With HSE06 + Boltzmann transport with a constant relaxation time, we obtain for BaPb3-type yttrium trialuminide (r2SCAN structure) (remark: the same calculation in r2SCAN missed its lab check on Hall coefficients for a constant mean free path; the mean Hall coefficient's sign depends on the scattering that is assumed) an ordinary weak-field Hall coefficient at 295 K (negative if electron-like) (field along a) of -1.07 ×10⁻¹⁰ m³/C, an ordinary weak-field Hall coefficient at 295 K (negative if electron-like) (field along c) of -8.19 ×10⁻¹⁰ m³/C and an ordinary weak-field Hall coefficient at 295 K (negative if electron-like) (averaged over directions) of -3.44 ×10⁻¹⁰ m³/C.
Calculations on tetragonal palladium monoxide (space group P42/mmc, tetragonal) (r2SCAN structure) with r2SCAN+SOC + Boltzmann transport with a constant mean free path (remark: the same calculation in r2SCAN missed its lab check; it has a gap, or nearly one, in some functional, so may be no metal; the mean Hall coefficient's sign depends on the scattering that is assumed) yield an ordinary weak-field Hall coefficient at 295 K (negative if electron-like) (field along a) of -6.48 ×10⁻¹⁰ m³/C, an ordinary weak-field Hall coefficient at 295 K (negative if electron-like) (field along c) of 18.0 ×10⁻¹⁰ m³/C and an ordinary weak-field Hall coefficient at 295 K (negative if electron-like) (averaged over directions) of 1.68 ×10⁻¹⁰ m³/C.
Calculations on W3NiB3 (space group Cmcm) (r2SCAN structure, axes a < b < c) with LAK + Boltzmann transport with a constant mean free path (remark: the same calculation in r2SCAN missed its lab check) yield an ordinary weak-field Hall coefficient at 295 K (negative if electron-like) (field along a) of -3.93 ×10⁻¹⁰ m³/C, an ordinary weak-field Hall coefficient at 295 K (negative if electron-like) (field along b) of -1.29 ×10⁻¹⁰ m³/C, an ordinary weak-field Hall coefficient at 295 K (negative if electron-like) (field along c) of -2.39 ×10⁻¹⁰ m³/C and an ordinary weak-field Hall coefficient at 295 K (negative if electron-like) (averaged over directions) of -2.54 ×10⁻¹⁰ m³/C.
With LAK + Boltzmann transport with a constant mean free path, we obtain for fluorite-type AuIn2 (r2SCAN structure) (remark: the same calculation in r2SCAN missed its lab check) an ordinary weak-field Hall coefficient at 295 K (negative if electron-like) of 1.09 ×10⁻¹⁰ m³/C.
With r2SCAN + Boltzmann transport with a constant mean free path, we obtain for ScRuGe (space group P-62m, hexagonal) (r2SCAN structure) (remark: this method missed its lab check; the mean Hall coefficient's sign depends on the scattering that is assumed; the bands' parts of the mean Hall coefficient nearly cancel, so unequal scattering could change even its sign; so anisotropic that a polycrystal's value can lie far from the mean; numerically unsure, as it hardly conducts in one direction) an ordinary weak-field Hall coefficient at 295 K (negative if electron-like) (field along a) of -6.84 ×10⁻¹⁰ m³/C, an ordinary weak-field Hall coefficient at 295 K (negative if electron-like) (field along c) of 3.21 ×10⁻¹⁰ m³/C and an ordinary weak-field Hall coefficient at 295 K (negative if electron-like) (averaged over directions) of -3.49 ×10⁻¹⁰ m³/C.
Calculations on Au3In (space group Pmmn) (r2SCAN structure, axes a < c < b) with HSE06 + Boltzmann transport with a constant mean free path (remark: the same calculation in r2SCAN missed its lab check; the mean Hall coefficient's sign depends on the scattering that is assumed) yield an ordinary weak-field Hall coefficient at 295 K (negative if electron-like) (field along a) of -0.183 ×10⁻¹⁰ m³/C, an ordinary weak-field Hall coefficient at 295 K (negative if electron-like) (field along b) of 1.02 ×10⁻¹⁰ m³/C, an ordinary weak-field Hall coefficient at 295 K (negative if electron-like) (field along c) of 0.685 ×10⁻¹⁰ m³/C and an ordinary weak-field Hall coefficient at 295 K (negative if electron-like) (averaged over directions) of 0.509 ×10⁻¹⁰ m³/C.
Calculations on LaFe4P12 (space group Im-3, cubic) (r2SCAN structure) with r2SCAN + Boltzmann transport with a constant mean free path (remark: this method missed its lab check) yield an ordinary weak-field Hall coefficient at 295 K (negative if electron-like) of 7.13 ×10⁻¹⁰ m³/C.
With r2SCAN + Boltzmann transport with a constant mean free path, we obtain for La7Rh3 (space group P63mc, hexagonal) (r2SCAN structure) (remark: this method missed its lab check; the bands' parts of the mean Hall coefficient nearly cancel, so unequal scattering could change even its sign) an ordinary weak-field Hall coefficient at 295 K (negative if electron-like) (field along a) of 2.46 ×10⁻¹⁰ m³/C, an ordinary weak-field Hall coefficient at 295 K (negative if electron-like) (field along c) of 0.412 ×10⁻¹⁰ m³/C and an ordinary weak-field Hall coefficient at 295 K (negative if electron-like) (averaged over directions) of 1.78 ×10⁻¹⁰ m³/C.
With PBEsol + Boltzmann transport with a constant relaxation time, we obtain for RhSb (space group Pnma, orthorhombic) (r2SCAN structure, axes b < a < c) (remark: the same calculation in r2SCAN missed its lab check on Hall coefficients for a constant mean free path; the mean Hall coefficient's sign depends on the scattering that is assumed) an ordinary weak-field Hall coefficient at 295 K (negative if electron-like) (field along a) of 2.87 ×10⁻¹⁰ m³/C, an ordinary weak-field Hall coefficient at 295 K (negative if electron-like) (field along b) of -4.24 ×10⁻¹⁰ m³/C, an ordinary weak-field Hall coefficient at 295 K (negative if electron-like) (field along c) of 8.34 ×10⁻¹⁰ m³/C and an ordinary weak-field Hall coefficient at 295 K (negative if electron-like) (averaged over directions) of 2.33 ×10⁻¹⁰ m³/C.
With LAK + Boltzmann transport with a constant mean free path, we obtain for BaMg2 (space group P63/mmc, hexagonal) (r2SCAN structure) (remark: the same calculation in r2SCAN missed its lab check; so anisotropic that a polycrystal's value can lie far from the mean) an ordinary weak-field Hall coefficient at 295 K (negative if electron-like) (field along a) of 6.13 ×10⁻¹⁰ m³/C, an ordinary weak-field Hall coefficient at 295 K (negative if electron-like) (field along c) of 8.25 ×10⁻¹⁰ m³/C and an ordinary weak-field Hall coefficient at 295 K (negative if electron-like) (averaged over directions) of 6.84 ×10⁻¹⁰ m³/C.
With HSE06 + Boltzmann transport with a constant mean free path, we obtain for Mo2As3 (space group C2/m, monoclinic) (r2SCAN structure, axes b < c < a) (remark: the same calculation in r2SCAN missed its lab check; a component's sign depends on the scattering that is assumed; so anisotropic that a polycrystal's value can lie far from the mean) an ordinary weak-field Hall coefficient at 295 K (negative if electron-like) (averaged over directions) of 8.85 ×10⁻¹⁰ m³/C.
Calculations on ZrTe3 (zirconium tritelluride) (space group P21/m, monoclinic) (r2SCAN structure, axes b < a < c) with PBEsol + Boltzmann transport with a constant mean free path (remark: the same calculation in r2SCAN missed its lab check; without dispersion, so weakly bound layers or chains may lie too far apart; a component's sign depends on the scattering that is assumed; so anisotropic that a polycrystal's value can lie far from the mean; numerically unsure, as it hardly conducts in one direction) yield an ordinary weak-field Hall coefficient at 295 K (negative if electron-like) (averaged over directions) of -12.7 ×10⁻¹⁰ m³/C.
With r2SCAN + Boltzmann transport with a constant relaxation time, we obtain for La3RuI3 (space group P21/m) (r2SCAN structure, axes b < a < c) (remark: this method missed its lab check on Hall coefficients for a constant mean free path; without dispersion, so weakly bound layers or chains may lie too far apart; its Fermi surface is small, so slight doping could change this greatly; it has a gap, or nearly one, in some functional, so may be no metal; so anisotropic that a polycrystal's value can lie far from the mean) an ordinary weak-field Hall coefficient at 295 K (negative if electron-like) (averaged over directions) of 324 ×10⁻¹⁰ m³/C.
Calculations on LiMgPdSb (space group F-43m, cubic) (r2SCAN structure) with HSE06 + Boltzmann transport with a constant mean free path (remark: the same calculation in r2SCAN missed its lab check; the lattice has imaginary phonons at 295 K in one or more functionals) yield an ordinary weak-field Hall coefficient at 295 K (negative if electron-like) of 6.79 ×10⁻¹⁰ m³/C.
With r2SCAN+SOC + Boltzmann transport with a constant relaxation time, we obtain for TaH2 (space group Fm-3m) (r2SCAN structure) (remark: the same calculation in r2SCAN missed its lab check on Hall coefficients for a constant mean free path) an ordinary weak-field Hall coefficient at 295 K (negative if electron-like) of -1.81 ×10⁻¹⁰ m³/C.
With r2SCAN+SOC + Boltzmann transport with a constant mean free path, we obtain for BaPd2P4 (space group I4/mmm, tetragonal) (r2SCAN structure) (remark: the same calculation in r2SCAN missed its lab check) an ordinary weak-field Hall coefficient at 295 K (negative if electron-like) (field along a) of 11.9 ×10⁻¹⁰ m³/C, an ordinary weak-field Hall coefficient at 295 K (negative if electron-like) (field along c) of 18.6 ×10⁻¹⁰ m³/C and an ordinary weak-field Hall coefficient at 295 K (negative if electron-like) (averaged over directions) of 14.1 ×10⁻¹⁰ m³/C.
With r2SCAN+SOC + Boltzmann transport with a constant mean free path, we obtain for Lu4Ru7Ge6 (space group Im-3m, cubic) (r2SCAN structure) (remark: the same calculation in r2SCAN missed its lab check; the mean Hall coefficient's sign depends on the scattering that is assumed) an ordinary weak-field Hall coefficient at 295 K (negative if electron-like) of 1.33 ×10⁻¹⁰ m³/C.
Calculations on β-TiCu3 (r2SCAN structure, axes a < c < b) with LAK + Boltzmann transport with a constant relaxation time (remark: the same calculation in r2SCAN missed its lab check on Hall coefficients for a constant mean free path; the mean Hall coefficient's sign depends on the scattering that is assumed; so anisotropic that a polycrystal's value can lie far from the mean) yield an ordinary weak-field Hall coefficient at 295 K (negative if electron-like) (field along a) of -0.806 ×10⁻¹⁰ m³/C, an ordinary weak-field Hall coefficient at 295 K (negative if electron-like) (field along b) of -0.183 ×10⁻¹⁰ m³/C, an ordinary weak-field Hall coefficient at 295 K (negative if electron-like) (field along c) of 0.653 ×10⁻¹⁰ m³/C and an ordinary weak-field Hall coefficient at 295 K (negative if electron-like) (averaged over directions) of -0.112 ×10⁻¹⁰ m³/C.
With r2SCAN + Boltzmann transport with a constant mean free path, we obtain for pyrite-type PtSb2 (space group Pa-3) (r2SCAN structure) (remark: this method missed its lab check; its Fermi surface is small, so slight doping could change this greatly; it has a gap, or nearly one, in some functional, so may be no metal; the mean Hall coefficient's sign depends on the scattering that is assumed; the bands' parts of the mean Hall coefficient nearly cancel, so unequal scattering could change even its sign) an ordinary weak-field Hall coefficient at 295 K (negative if electron-like) of 361 ×10⁻¹⁰ m³/C.
With r2SCAN + Boltzmann transport with a constant mean free path, we obtain for Li2AgIn (space group F-43m, cubic) (r2SCAN structure) (remark: this method missed its lab check) an ordinary weak-field Hall coefficient at 295 K (negative if electron-like) of 0.664 ×10⁻¹⁰ m³/C.
With r2SCAN+SOC + Boltzmann transport with a constant mean free path, we obtain for B33 HfNi (r2SCAN structure, axes a < c < b) (remark: the same calculation in r2SCAN missed its lab check; a component's sign depends on the scattering that is assumed) an ordinary weak-field Hall coefficient at 295 K (negative if electron-like) (field along a) of -0.341 ×10⁻¹⁰ m³/C, an ordinary weak-field Hall coefficient at 295 K (negative if electron-like) (field along b) of 0.879 ×10⁻¹⁰ m³/C, an ordinary weak-field Hall coefficient at 295 K (negative if electron-like) (field along c) of -1.21 ×10⁻¹⁰ m³/C and an ordinary weak-field Hall coefficient at 295 K (negative if electron-like) (averaged over directions) of -0.223 ×10⁻¹⁰ m³/C.
With LAK + Boltzmann transport with a constant mean free path, we obtain for Zr3Al2 (space group P42/mnm, tetragonal) (r2SCAN structure) (remark: the same calculation in r2SCAN missed its lab check; so anisotropic that a polycrystal's value can lie far from the mean) an ordinary weak-field Hall coefficient at 295 K (negative if electron-like) (field along a) of 0.873 ×10⁻¹⁰ m³/C, an ordinary weak-field Hall coefficient at 295 K (negative if electron-like) (field along c) of 5.50 ×10⁻¹⁰ m³/C and an ordinary weak-field Hall coefficient at 295 K (negative if electron-like) (averaged over directions) of 2.42 ×10⁻¹⁰ m³/C.
Calculations on LuRu3B2 (space group P6/mmm) (r2SCAN structure) with LAK + Boltzmann transport with a constant relaxation time (remark: the same calculation in r2SCAN missed its lab check on Hall coefficients for a constant mean free path) yield an ordinary weak-field Hall coefficient at 295 K (negative if electron-like) (field along a) of 1.85 ×10⁻¹⁰ m³/C, an ordinary weak-field Hall coefficient at 295 K (negative if electron-like) (field along c) of 2.96 ×10⁻¹⁰ m³/C and an ordinary weak-field Hall coefficient at 295 K (negative if electron-like) (averaged over directions) of 2.22 ×10⁻¹⁰ m³/C.
Calculations on 1T-titanium(IV) selenide (r2SCAN structure) with LAK + Boltzmann transport with a constant mean free path (remark: the same calculation in r2SCAN missed its lab check; without dispersion, so weakly bound layers or chains may lie too far apart; it has a gap, or nearly one, in some functional, so may be no metal; the lattice has imaginary phonons at 295 K in one or more functionals; the mean Hall coefficient's sign depends on the scattering that is assumed; so anisotropic that a polycrystal's value can lie far from the mean) yield an ordinary weak-field Hall coefficient at 295 K (negative if electron-like) (field along a) of -195 ×10⁻¹⁰ m³/C, an ordinary weak-field Hall coefficient at 295 K (negative if electron-like) (field along c) of 117 ×10⁻¹⁰ m³/C and an ordinary weak-field Hall coefficient at 295 K (negative if electron-like) (averaged over directions) of -91.1 ×10⁻¹⁰ m³/C.